K2FeBr4 in P-1 by r²SCAN+U+rVV10 -> hole mass m_h at 2° off the b-axis 18 mₑ
Y2ScCu4Ge4 in No. 71 by r2SCAN -> unscreened intraband plasma energy 3.19 eV, minimum unscreened plasma energy over polarizations 2.43 eV, energy of the lowest plasmon mode 15.73 eV, absorptance averaged over the solar spectrum in the opaque limit 50 %, visible transmittance T_vis at a film thickness of 10 nm 26 %, width of the photon-energy range with hyperbolic dispersion 0.00 eV
Th3As2N2 in No. 12 by r2SCAN -> 6d-projected electron count per Th site in the occupied bands 2.0, band center ε_6d − E_VBM of occupied Th states -2.84 eV, 5f-projected electron count per Th site in the occupied bands 0.6, band center ε_5f − E_VBM of occupied Th states -1.81 eV, 4s-projected electron count per As site in the occupied bands 1.5, band center ε_4s − E_VBM of occupied As states -9.63 eV
CsAgSnBr6 in No. 149 by r²SCAN with spin–orbit coupling -> valence-band spin splitting 66 meV, conduction-band spin splitting Δ_c 0.00 meV
Bi6GaO12 in No. 148 by r2SCAN -> resistivity–mean free path product along the worst axis 48.2 ×10⁻¹⁶ Ω m², spin polarization of the current -2 %
Zn7Ga3 in No. 12 by r2SCAN -> small-sphere absorption in water over the 400–700 nm range 5.6 μm²/μm³, small-sphere absorption in water over the 700–1350 nm range 2.5 μm²/μm³
C13H14N2 in No. 2 by HSE06 -> theoretical energy gap 3.88 eV
Ca4AlSn3 in Pmm2 by r2SCAN -> interband ε_2 averaged over 800–2500 nm 8.8